Calculated properties

formula & space group & theory & remark & Pugh ratio (K/G) & longitudinal speed of sound [km/s] & v_t [km/s] & mean acoustic wave velocity [km/s] & θ_Debye [K] & minimum lattice thermal conductivity [W m⁻¹ K⁻¹] \\
\hline
BiMn2PtO8 & Cmmm, #65 & r2SCAN+U & metallic, and in good metals electrons carry most of the heat & 2.43 & 6.30 & 3.25 & 3.63 & 486 & 1.4 \\